Simulation summary

crystal	space group	system	method	electron affinity [eV]
GaAl4As5	Imm2	(100) surface, 6.1 Å film	HSE06@PBE	4.77
beta-Ag2Te	P21/c	(001) surface, 11.4 Å film	DFT-HSE06	4.04